Computed values

Calculations on octylphosphonic acid adsorbed on methyl-terminated amorphous SiO2 with residual OH (2.8 Si-CH3 and 1.4 OH per nm²), a model of SiOCH (simulation cell cross-section 2.90 nm²) with HSE06-D3(BJ)//r2SCAN+rVV10 (remark: not checked against measurements; one patch of a glass that a learned potential made; the slab may have a lower form) yield a molecular adsorption energy (negative if bound) of -1.61 eV.